Crystal  Symmetry  Theory  Remark  Magnetization M [μB per atom]
ordered Sn0.5Ge0.5Se  Pmc2_1  r²SCAN+rVV10  -  0.0
CsKAgPO4  Pnma  r2SCAN meta-GGA  -  0.0
Nb5Ge3  I4/mcm  r2SCAN meta-GGA  -  0.0
Ag4TeO4(SO4)  C2/c  r2SCAN meta-GGA  -  0.0
UReB4  P-3m1  r2SCAN meta-GGA  the magnetic order is undecided  0.0
Ti3Ta2V4C6  C2/m  r2SCAN meta-GGA  -  0.0
LaPaO4  Fd-3m  r2SCAN meta-GGA  -  0.0
HgCdIn4Se8  F-43m  r²SCAN+rVV10  -  0.0
Ti5O(AsO4)6  R-3  HSE06 hybrid DFT  -  0.0
Hf2ZnSnSb2  P-4m2  r2SCAN meta-GGA  -  0.0
Pb2ZrTiO6  I4mm  r2SCAN meta-GGA  -  0.0
Li2La8Si6O24(O2)  P-6  r2SCAN meta-GGA  -  0.0